Na₂CdO₂ (Pna2₁, no. 33) by HSE06 hybrid DFT -> computed band gap 1.90 eV
SbTeI (Pnma) by r²SCAN+rVV10 -> computed band gap 1.18 eV [expt.: SbTeI (phase not stated): optical gap = 1.28 eV (in the basal plane, E perpendicular to c)]